formula  space group  theory  remark  total magnetic moment per atom [μB per atom]
CaMnHf2Se6  P2/m  r²SCAN  -  0.00
NbSn2Bi  P4/nmm  r2SCAN+rVV10  -  0.00
Co2VO5  Pnnm, #58  r2SCAN+U  -  0.62
YTi3N5  Pbam, #55  r²SCAN  -  0.00
Nb4Ni2C  Fd-3m, #227  r²SCAN  -  0.00
Li3IrH6  P-31m, #162  HSEsol  -  0.00
Ni2O(SO4)2·9H2O  P1, #1  r2SCAN+rVV10  -  0.05
zinc telluride (ZnTe)  F-43m, #216  HSE06+D3  -  0.00
Mn7OF18  P-1  r2SCAN+U+rVV10  -  0.00
NdNiSb  F-43m, #216  r²SCAN  4f moments left out  0.00
SrYSnSb3  P4mm  r²SCAN  -  0.00
ScPdGe  P-62m, #189  r²SCAN  -  0.00
Cu2VO3  Amm2, #38  r2SCAN+U  -  0.17
Sc2TiMnRh2  P-3m1, #164  r²SCAN  -  0.45
CoIn  P6/mmm  r²SCAN  -  0.80
Fe3GaO6  R-3m, #166  r2SCAN+U  -  0.00
ScInSe3  R3m, #160  r2SCAN+rVV10  -  0.00
Mn2Au3Si  P2_1/m, #11  r²SCAN  -  0.00
FePd2Be3  P4/mmm, #123  r²SCAN  -  0.18
Ge2Te  Pmmn, #59  r2SCAN+rVV10  -  0.00
LiSrCuO2  P4_122, #91  r²SCAN  -  0.00
Pt3GeSe5  Pm  r2SCAN+rVV10  -  0.00
Y4O5  C2/m, #12  r²SCAN  the magnetic order is undecided  0.04
indium suboxide (In2O)  P2_1/m, #11  r²SCAN  -  0.00